First-principles data

Mg2Ge3O8 in No. 12, temperature: 300; HSE06; lattice thermal conductivity along the most conductive direction at 300 K from the Boltzmann transport equation with HSE06 24.04 W/m·K; κL,avg (300 K, isotopically pure, BTE, HSE06) 19.14 W/m·K; 4-phonon scattering normalised by total scattering for heat-transporting modes at 300 K (phonon Boltzmann equation, HSE06 hybrid DFT) 2.7 %; phonon mean-free-path at a normalised accumulated thermal conductivity of 0.5 at 300 K (Peierls–Boltzmann equation, HSE06) 84.1 nm; lattice thermal conductivity along the a axis at 300 K from the Boltzmann transport equation with HSE06 14.30 W/m·K; bb component of the lattice thermal conductivity tensor at 300 K (BTE with HSE06 force constants) 18.08 W/m·K
SrGa2O4 in No. 173; Boltzmann equation in r²SCAN; fractional contribution of intermode tunnelling to κph at T = 300 K from the phonon Boltzmann equation in r2SCAN 54.88 %; lattice thermal conductivity anisotropy κ_max/κ_min at 300 K (r2SCAN) 1.06; lattice thermal conductivity along the least conductive direction at 300 K (r2SCAN) 1.05 W/m·K; mean phonon Γ/ω (r2SCAN, 300 K) 4.4 %; average lattice thermal conductivity at 300 K from the Boltzmann transport equation with r2SCAN 1.07 W/m·K
HoPO4 in No. 141; r²SCAN+rVV10 (remark: 4f moments left out); net magnetization 0.00 Bohr magnetons per atom
AgCdAlTe3 in No. 122; r2SCAN; ΔEf -0.47 eV/atom
BaSnS2 in No. 14; an optimally tuned hybrid with spin-orbit coupling; computed VBM–CBM gap 2.74 eV; vs observed: band gap 2.4 eV (monoclinic)
La4As3Se in No. 65, element: Se; r²SCAN, harmonic; min ω_opt(Γ) (r2SCAN, < 0 if imaginary) 80 cm⁻¹; highest Γ-point phonon frequency without LO-TO splitting (r2SCAN) 175 cm⁻¹; lowest cell-doubling phonon frequency (r2SCAN, negative if imaginary) 53 cm⁻¹; largest-magnitude imaginary frequency in the r2SCAN phonon spectrum (shown as negative, 0 if none) 0 cm⁻¹; maximum phonon frequency (r2SCAN) 175 cm⁻¹; first moment of the normalized r2SCAN phonon density of states 123 cm⁻¹
Cd4ZnTe5 in No. 160; r2SCAN; lattice thermal conductivity along the most conductive direction at 300 K (BTE, r2SCAN) 3.88 W/m·K
Y3InTe2 in Immm; r2SCAN; atomic volume 29.7 Å^3/atom
SrMg5Sn2 in No. 71; r2SCAN; phonon-limited resistivity at 300 K along the most conductive direction (r2SCAN) 45.38 μΩ-cm
σ-Ni2P2O7; r²SCAN+U; shear modulus of elasticity 73 GPa; tensile modulus 186 GPa
SrNdAlO4 in No. 107; r2SCAN; shear modulus of elasticity 100 GPa; tensile modulus 250 GPa
MgGaF5 in No. 20; r²SCAN0 (remark: without LO-TO splitting); maximum zone-center phonon frequency (no LO-TO splitting) 643 cm⁻¹